Task: estimate the r²SCAN result for the Cu₂ZnBSe₃Cl(120) surface in No. 31.
Answer: surface formation energy 0.23 J/m2

Task: estimate the r2SCAN, from the Fermi surface result for Au₅CdSi in No. 8.
Answer: mean free-carrier plasma frequency ω_pl 5.73 eV